h-terbium indate by r²SCAN -> electron DOS effective mass 0.38 mₑ, NC (300 K) 6e+18 cm^-3, spacing of the two lowest CBs 0.90 eV, effective mass (holes) 2.6 mₑ, valence-band density-of-states effective mass 8.0 mₑ, effective density of states for holes at T = 300 K 5.7e+20 cm^-3